Calculated properties

| Crystal | Space group | Method | Result | lab value |
|---|---|---|---|---|
| Bi3TiNbO9 | I4mm | HSE06 | theoretical least direct gap 3.72 eV; theoretical band gap with spin-orbit coupling 2.71 eV; theoretical least direct gap with spin-orbit coupling 3.39 eV | Bi3TiNbO9 (Cmc21): band gap 3.1 eV, band gap 3.1 eV (undoped) |
| BiEuIO2 | P2_1/m | HSE06 | theoretical least direct gap 1.68 eV | - |